Computed values

Formula; System; Functional; Remark; Closest bonding distance of adsorbate N to surface Ti [Å]; min. d(H···O), H-bond with the adsorbed molecule's N-H as the donor [Å]; Largest N-H bond length change upon adsorption [Å]; Largest C-N bond length change upon adsorption [Å]; Largest C-H bond length change upon adsorption [Å]
HNMe2 adsorbed on bare anatase TiO2(001); coverage 0.78 per nm², intact; r²SCAN+rVV10; "the real surface's reconstruction is left out; the surface is metastable, as it has a lower form; a bond of the surface opens"; 2.12; 1.57; 0.044; 0.024; -0.010